DFT results

| Crystal | Symmetry | Case | Method | Remark | Result |
|---|---|---|---|---|---|
| Sc3CAs | Cmcm | V_C^{0} defect, 30-atom cell, from the pure elements | DFT-HSE06 | doubtful: it includes the strain energy of another functional's geometry | formation energy 1.52 eV |
| GaAl2P3 | Cc | - | DFT-PBEsol | - | cell volume per atom 20.4 Å³ per atom |